First-principles data

A Cl atom (in Cl2HSi; bonded to Si) of reacted SiHCl3 (split into Cl2HSi (on Al and N) and Cl (on Al)) on AlN(10-10) (clean surface) (coverage 1.08 per nm²) was studied in HSE06 ΔSCF on r2SCAN+rVV10 geometries (remark: not checked against measurements; other products may be lower), where its core-level Cl 2p3/2 binding-energy shift (relative to Cl bonded to Si in gaseous SiHCl3) equals -1.81 eV.